{"compound": "amorphous SiO2 with 4.1 OH per nm²", "system": "reaction O-H* + HfCl4 → O-HfCl3* + HCl at a full inhibitor layer of butanoic acid (bound by nPrCOOH + OH* → C4H7O2* + H2O; 3.4 per nm²), less one molecule per cell,, 1.45 nm² cell, gas at 10 Pa", "method": "transition-state theory on r2SCAN+rVV10", "remark": "not checked against measurements; an unconfirmed saddle; one patch of a glass that a learned potential made; the separated products may be too high; the slab has a lower form; with estimated vibrations", "log10 of the net rate per site in s⁻¹, ignoring competing reactions (150 °C)": 1.2, "log10 of the net rate per site in s⁻¹, ignoring competing reactions (250 °C)": 3.8, "log10 of the net rate per site in s⁻¹, ignoring competing reactions (350 °C)": 4.1}